DFT results

formula & symmetry & case & theory & result \\
\hline
B$_{3}$NP$_{2}$ & P3m1 & -0.75% uniaxial strain along [11-20] & HSE06@PBE & calculated lowest direct bandgap 1.391 eV \\
SnSc$_{2}$Te$_{4}$ & R$\bar{3}$m & - & r2SCAN+rVV10 & formation energy -1.0 eV/atom \\